r²SCAN predicts that the (001) surface of BaW24Al6B24 (P-42m) (another cut) has a surface energy of 0.91 J/m2. r²SCAN gives Ta3ZnS6 (P6_322, No. 182) a density of 7.35 g/cm³, an energy above competing phases of 12 meV/atom, a cohesive energy of 5.48 eV/atom and a states at Fermi level of 0.28 per eV per atom.